Simulation summary

Formula	Space group	System	Functional	Average Poisson strain [%]
HfN	P63/mmc	+1.2% uniaxial strain along [0001]	PBEsol	-0.231
ilmenite magnesium metatitanate	-	-3% [11-20] uniaxial strain	PBEsol	0.963